r2SCAN on HSE06 geometries predicts that a Mn_i center in c-elemental silicon (charge +1, spin 2, about C3v symmetry, nucleus: Si with 4 Si at 2.35 to 2.43 Å and 1 Mn at 2.40 Å, 2.4 Å from the atom with the most spin) has a net unpaired spin inside the atomic Voronoi polyhedron of 0.058 electrons.